Calculated properties

r²SCAN gives orthorhombic YMg4Pd (Cmcm) a bulk elastic modulus of 50 GPa.

r2SCAN+rVV10 predicts that tetragonal CdMnAl4Se8 (P-4) has a bulk elastic modulus of 41 GPa.

r2SCAN+U gives LiLa2NbO6 (P21/c) (no spin) a bulk elastic modulus of 103 GPa.

r2SCAN+rVV10 predicts that cubic Li3VSe4 (P-43m) has a bulk elastic modulus of 11 GPa.